Computed values

At the PBE+U level, tetragonal FeO₇Sr₃V (I4mm) shows a net moment of 0.00 μB per atom.
At the GGA-PBEsol level, cubic Ni (nickel) (Fm3̄m) shows a net moment of 0.66 μB per atom. In experiments on it, the saturation moment per atom is 0.6 μB (fcc).
At the LDA level, tetragonal Co₂MnO₄ (I4₁/amd) shows a net moment of 0.00 μB per atom. Experiment gives Co2MnO4 (spinel, Fd-3m) a saturation moment per atom of 0.014 μB.
At the GGA-PBE level, tetragonal CoCu₂MnO₄ (I4̄m2) shows a net moment of 0.57 μB per atom.
At the GGA-PBE level, L12 FePt₃ (remark: not the ground state) shows a net moment of 1.08 μB per atom. Experiment gives FePt3 (disordered fcc, Fm-3m) a saturation moment per atom of 1 μB (disordered by cold working, low temperature).
At the GGA-PBEsol level, rhombohedral Li₈O₆V (R3̄) (2.5 GPa) shows a net moment of 0.07 μB per atom.
According to r²SCAN, LiPbTiH6 (F-43m) (+2% biaxial strain in the (001) plane) has a net moment of 0.09 μB per atom.
At the HSE06 level, Ba3Mn2O8 (R-3m) (+1.5% uniaxial strain along [0001]) shows a net moment of 0.31 μB per atom.
At the GGA-PBE level, cubic AuCoCuIn (F4̄3m) ((110) in-plane biaxial strain of -1.2%) shows a net moment of 0.13 μB per atom.
At the GGA-PBEsol level, tetragonal CoCu (P4/nmm) shows a net moment of 0.81 μB per atom.
At the PBEsol+U level, rhombohedral FeO₃Sc (R32) (lattice parameters set to FeGaO₃ values) shows a net moment of 0.00 μB per atom.
At the revPBE level, cubic lanthanum ferrite (Pm3̄m) (2 GPa) shows a net moment of 0.63 μB per atom. As measured, LaFeO3 (orthorhombic perovskite, Pnma) at ambient pressure has a saturation moment per atom of 0.0088 μB (single crystal, in a saturating field, weak ferromagnetic moment of canted antiferromagnet).
According to PBE+D3(BJ), monoclinic Pt₂Te₆V (C2/m) has a net moment of 0.22 μB per atom.
At the GGA-PBEsol level, FeCo5 (Cm) (+1.8% shear strain between [001] and [010]) shows a net moment of 1.69 μB per atom.
At the TPSS level, orthorhombic GaMn₂Pt (Pmmm) (ε_[010] = +2%, uniaxial) shows a net moment of 0.00 μB per atom.
According to GGA-PBEsol, trigonal FeNiPt (P3m1) has a net moment of 1.26 μB per atom.
According to GGA-PBEsol, monoclinic CoFe₂Ni (P2/m) (ε_[010] = -1%, uniaxial) has a net moment of 1.86 μB per atom.
According to LDA, CdCl2-type NiCl2 (R-3m) has a net moment of 0.00 μB per atom.
At the GGA-PBEsol level, spherocobaltite (cobalt carbonate) shows a net moment of 0.00 μB per atom.
At the r²SCAN level, hexagonal As₂Ba₂Mn₂O (P6₃/mmc) (remark: not the ground state) shows a net moment of 1.43 μB per atom.
At the GGA-PBE level, cubic Ag₆Mo (Fm3̄m) shows a net moment of 0.59 μB per atom.
At the PW91 level, MnP-type iron monophosphide ([010]–[001] shear strain: +3.38%) shows a net moment of 0.00 μB per atom.
According to GGA-PBE, tetragonal BaFe₂O₆Pb (P4/mmm) (lattice parameters set to SrFe₂PbO₆ values) has a net moment of 0.73 μB per atom.
According to GGA-PBE, tetragonal C₂CrV₂ (P4/mbm) has a net moment of 0.00 μB per atom.
According to GGA-PBE, cubic CoO₆Pb₂Te ((001) in-plane biaxial strain of +1%) (remark: not the ground state) has a net moment of 0.30 μB per atom.
At the GGA-PBE level, tetragonal MnSe (manganese selenide) (I4̄m2) ((110) in-plane biaxial strain of -1%) shows a net moment of 0.00 μB per atom.
At the GGA-PBEsol level, NbW3CrN5 (P3m1) (-1.5% biaxial strain in the (0001) plane, other dimensions held) shows a net moment of 0.04 μB per atom.
At the HSE06 level, VTa2NbO8 (Pmmm) shows a net moment of 0.23 μB per atom.
At the HSE03 level, monoclinic CuFI₂V (C2/m) (6 GPa) shows a net moment of 0.00 μB per atom.
At the LDA+U level, tetragonal Ba₂FeNbO₆ (barium iron niobate) (P4/mmm) ((001) in-plane biaxial strain of +1.5%) (remark: not the ground state) shows a net moment of 0.49 μB per atom.
At the GGA-PBE level, tetragonal CdCoIn₄ (I4/mcm) shows a net moment of 0.00 μB per atom.
According to HSE06, Bi2TiCoO6 (Fm-3m) (remark: doubtful: a missing or small moment may come from starting with too little spin, or none) has a net moment of 0.06 μB per atom.